Simulation summary

Calculations on Ag substituting for Zn complexed with a missing Zn atom in wurtzite ZnO (net spin 1 μB at charge -2 and 0 μB at charge -3) with HISS (remark: the pair isn't bound at some charges; an unsure charge correction; such barriers missed their lab check, and real ones can be far lower) yield a classical barrier for electron capture at charge state -2 (configuration-coordinate diagram) of 0.05 eV, a Marcus-theory energy barrier to electron capture, initial charge -2 of 0.04 eV and a ΔEb for h⁺ capture (Marcus), initial charge state -3 of 0.50 eV.
With ωB97M-V/C-PCM//B3LYP-D4 with no outer waters, we obtain for the one-electron reduction of aqueous [WOCl(OH)3(H2O)]⁻, with uptake of one H⁺, to [WCl(OH)4(H2O)]⁻ (remark: the same calculation in ωB97M-V/SMD missed its lab check) a standard electrode potential vs SHE of -0.85 V.